Calculated properties

With rev-vdW-DF2, we obtain for SiHF3 on Si-terminated hexagonal MoSi2(10-11) a longest intra-adsorbate F-Si bond length of 1.59 Å and a r(Si–H) within the adsorbate of 1.47 Å.